Compound; Space group; System; Theory; Result
Fe2P-type Pt₂Ge; P-62m, no. 189; -; DFT (r2SCAN); "G-modulus 33 GPa; Young's modulus of elasticity 94 GPa"
thallium gallium telluride Tl₃Ga₅Te₈; P422, no. 89; -; hybrid DFT (HSE06); calculated bandgap 0.92 eV
Sc12Ni6Bi; R-3; -; DFT (r2SCAN); "ρ 4.92 g/cm³; energy relative to the most stable decomposition products 7 meV per atom; E_coh per atom 4.55 eV atom⁻¹; total density of states (TDOS) at EF 0.81 per eV per atom"
Fe₁₃Pt₃ intermetallic; Pm-3m, no. 221; (211) surface; DFT (r2SCAN); surface formation energy 2.44 J/m2